amorphous multicomponent oxide with In, Ga and Zn cations in a mole ratio of 5:1:6, O atom (neighbours Zn at 1.94 Å (which has 4 O), Zn at 2.00 Å (4 O), In at 2.11 Å (4 O), In at 2.11 Å (6 O); 2.87 Å from the defect) at an O vacancy holding two H (charge 0; as two H on metals; the missing O was bonded to 1 In and 2 Zn; nearest metals Zn at 1.9 Å, In at 2.1 Å, Zn at 2.1 Å, Zn at 2.8 Å and Zn at 3.0 Å) | HSE06 on r2SCAN geometries (remark: such values missed their lab check; a learned potential made the glass; includes a lasting rearrangement of the glass) | ¹⁷O QCC (C_Q): -2.83 MHz | electric field gradient asymmetry parameter: 0.65